Calculations on HfNi2Cu (P4/mmm) with MACE-MPA-0 (machine-learned potential) yield a formation enthalpy of -0.31 eV/atom.

Calculations on In4AlP4As (Imm2) with r²SCAN+SOC yield a formation enthalpy of -0.43 eV/atom.

With r²SCAN+D3(BJ)-ATM, we obtain for cubic La2IrRh (Fm-3m) a formation enthalpy of -0.67 eV/atom.

Calculations on cubic TiAuNiAl (F-43m) with BEEF-vdW yield a formation enthalpy of -0.43 eV/atom.

Calculations on tetragonal Ta3In (P4/mmm) with PET-MAD-S 1.6 (machine-learned potential) yield a formation enthalpy of 0.03 eV/atom.

Calculations on KTaF6 (Fm-3m) with r2SCAN yield a formation enthalpy of -3.49 eV/atom.

With r2SCAN, we obtain for InGaV2O8 (C2/m) a formation enthalpy of -2.33 eV/atom.

With PET-OMat-S (machine-learned potential), we obtain for tetragonal GaAl4N2P3 (I-4m2) a formation enthalpy of -0.66 eV/atom.

With PBEsol, we obtain for tetragonal LaCu2GeSi (I4mm) a formation enthalpy of -0.62 eV/atom.

Calculations on cubic CaLiScIn (F-43m) with HSE06 yield a formation enthalpy of -0.27 eV/atom.

Calculations on Ca4Pd4ZnAg (C2/m) with optPBE-vdW yield a formation enthalpy of -0.70 eV/atom.

Calculations on monoclinic Li2CdSiSe3Te (Cm) with TPSS (remark: doubtful: it includes the strain energy of another functional's geometry) yield a formation enthalpy of -0.77 eV/atom.